## single In atom on freestanding pristine monolayer 1H-MoS₂, where it lands
r2SCAN+rVV10 results
remark: this method missed its lab check
distance from the sheet's mid-plane: 3.73 Å

## one Fe atom on a free-standing pristine PtSe₂ monolayer with the octahedral 1T structure, where it lands
r2SCAN+rVV10 results
remark: this method missed its lab check
distance from the sheet's mid-plane: 2.69 Å